Formula, Method, Remark, Result, observed
KNdS₂(101̄4) (R3̄m)/CdSnAs₂(110) (I4̄2d) heterostructure, r2SCAN+rVV10 with HSE06 band edges, 4f levels left out, valence offset (film less substrate) -1.24 eV; conduction offset (film less substrate) 1.64 eV, -
Pnma GeSe(001) on F-43m SiGe(110), r2SCAN+rVV10 with HSE06 band edges, -, valence offset (film less substrate) -0.31 eV; conduction offset (film less substrate) 0.02 eV, -
PbS(110) (Fm3̄m)/BeSe(110) (F4̄3m) heterostructure, r2SCAN+rVV10 with HSE06 band edges, -, valence offset (film less substrate) 0.57 eV, -
Fm-3m YN(100) on I4/mmm Ca4Bi2O(001), r2SCAN+rVV10 with HSE06 band edges, -, valence offset (film less substrate) -0.93 eV; conduction offset (film less substrate) -0.79 eV, -
"CuAlSe₂(110) (I4̄2d)/AlGaAs₂(112) (P4̄m2) [zincblende (110)] heterostructure, fit 3", r2SCAN+rVV10 with HSE06 band edges, not checked against measurements, valence offset (film less substrate) -0.47 eV; conduction offset (film less substrate) 0.09 eV, -
CsICl₂(112̄0) (R3̄m)/HfSiO₄(101) (I4₁/amd) heterostructure, r2SCAN+rVV10 with HSE06 band edges, -, valence offset (film less substrate) 0.23 eV; conduction offset (film less substrate) -3.86 eV, -
YF₃(010) (Pnma)/ZrO₂(100) (P4₂/nmc) heterostructure, r2SCAN+rVV10 with HSE06 band edges, -, valence offset (film less substrate) -2.22 eV; conduction offset (film less substrate) 2.41 eV, -
"AlInAs₂(100) (P4̄m2) [zincblende (110)]/AgInS₂(110) (I4̄2d) heterostructure, fit 2", r2SCAN+rVV10 with HSE06 band edges, not checked against measurements, valence offset (film less substrate) 0.91 eV; conduction offset (film less substrate) 0.86 eV, -
P-4m2 InGaAs2(100) [zincblende (110)] on Cmcm InBr(010), r2SCAN+rVV10 with HSE06 band edges, -, valence offset (film less substrate) 0.13 eV; conduction offset (film less substrate) -0.62 eV, -
SrTiO₃(110) (Pm3̄m)/LaAlO₃(110) (Pm3̄m) heterostructure, r2SCAN+rVV10 with HSE06 band edges, -, valence offset (film less substrate) 0.03 eV; conduction offset (film less substrate) -1.50 eV, the interface of SrTiO3 with LaAlO3: valence band offset 0.15 eV (LaAlO3's edge is the higher)
P41212 TeO2(110) on I41/a CaMoO4(112), r2SCAN+rVV10 with HSE06 band edges, -, valence offset (film less substrate) 1.00 eV; conduction offset (film less substrate) 0.30 eV, -
Ca₃Ti₂O₇(100) (Cmc2₁)/Ga₂AsP(001) (P4̄m2) [zincblende (100)] heterostructure, r2SCAN+rVV10 with HSE06 band edges, -, valence offset (film less substrate) -3.06 eV; conduction offset (film less substrate) -0.79 eV, -
I-42d ZnGeAs2(110) on I-42d AgInS2(110), r2SCAN+rVV10 with dielectric-dependent hybrid r2SCAN band edges, not checked against measurements, valence offset (film less substrate) 1.10 eV; conduction offset (film less substrate) 0.32 eV, -
Ga₂O₃(101̄1) (R3̄c)/HfGeO₄(001) (I4₁/a) heterostructure, r2SCAN+rVV10 with HSE06 band edges, -, valence offset (film less substrate) 0.55 eV; conduction offset (film less substrate) -1.06 eV, -
PbF₂(110) (Fm3̄m)/Li₃NbO₄(110) (I4̄3m) heterostructure, r2SCAN+rVV10 with HSE06 band edges, -, valence offset (film less substrate) -0.38 eV, -
BP(110) (F4̄3m)/SnSe(100) (Pnma) heterostructure, r2SCAN+rVV10 with HSE06 band edges, -, valence offset (film less substrate) -0.27 eV; conduction offset (film less substrate) 0.70 eV, -